Calculated properties

r²SCAN+rVV10 run on amorphous HfO2 with 6.7 OH per nm², reaction GaCl3 → GaCl2* + Cl* at a full inhibitor layer of aniline (bound by aniline + OH* → C6H6N* + H2O; 4.2 per nm²), less one molecule per cell,, 1.19 nm² cell (remark: one patch of a glass that a learned potential made) finished: atoms-in-molecules (AIM) charge of the reacting Hf atom at the transition state = 2.64 e, atoms-in-molecules (AIM) charge of the reacting O atom at the transition state = -1.32 e, atoms-in-molecules (AIM) charge of the reacting Ga atom at the transition state = 1.78 e, atoms-in-molecules (AIM) charge of the reacting Cl atom at the transition state = -0.64 e